Calculations on Sr4SeO3 in Pm-3m, no. 221 with DFT-PBEsol (remark: doubtful: the cell and its end members may not have kept one structure) yield a mixing enthalpy with respect to Fm-3m SrO and Fm-3m SrSe of 330.3 meV per atom.